The (101) surface of Cs4TlSbCl12 (I41/amd) (ending in half a plane of Cs2Cl2 over TlCl4, from the bulk band edges) was studied in HSE06, where its EA equals 5.3 eV.
The (010) surface of BaSn2O3 (C2/c) (ending in 2 Sn over 2 O, from the bulk band edges) was studied in HSE06, where its EA equals 2.2 eV.
The (132) surface of Ti2VO5 (C2/c) (ending in Ti2VO5 over Ti2VO5, from the bulk band edges) was studied in HSE06, where its EA equals 3.7 eV.
Within r²SCAN, the (010) surface of beta′-MoO₃ (P2₁/c, no. 14) (terminated by 2 O, with Mo₂O₃ beneath, from the bulk band edges) is found to have an EA of 6.1 eV. In experiments on MoO3 (Pnma), the electron affinity is 6.4 eV.
The (103) surface of stannite SnCdAg₂S₄ (S-terminated, with Sn beneath, from the bulk band edges) was studied in r2SCAN+rVV10, where its EA equals 5.2 eV.
The (102̄) surface of G-La₂Si₂O₇ (P2₁/c, no. 14) (La-terminated, with 2 O beneath, from the bulk band edges) was studied in HSE06, where its EA equals -1.1 eV.
The (001) surface of K₂CdCr₂O₈·2H₂O (P1̄, no. 2) (H-terminated, with 2 O beneath, from the bulk band edges) was studied in HSE06, where its EA equals 4.0 eV.
Within r²SCAN, the (112̄0) surface of MoMg₃O₆ (R3, no. 146) (terminated by 2 O, with O beneath, from the bulk band edges) is found to have an EA of 4.8 eV.
The (111) surface of half-Heusler SnPtTi (Sn-terminated, with Pt beneath, from the bulk band edges) was studied in r²SCAN, where its EA equals 3.5 eV.
The (100) surface of SnCd₂As₄ (Pnma, no. 62) (As-terminated, with Cd₂SnAs beneath, from the bulk band edges) was studied in r2SCAN+rVV10, where its EA equals 4.5 eV.
Within r²SCAN, the (110) surface of AlGa₃N₄ (P4̄3m, no. 215) (Ga₂N₂-terminated, with GaAlN₂ beneath, from the bulk band edges) is found to have an EA of 3.5 eV.
Within r²SCAN, the (010) surface of Ga₄Bi₂O₉ (Pbam, no. 55) (terminated by Bi (out of BiGa), with 2 O, Ga (out of BiGa), O, O, Ga₂O, O, O, BiGa, 2 O, 2 O, BiGa and O beneath, from the bulk band edges) is found to have an EA of 2.8 eV.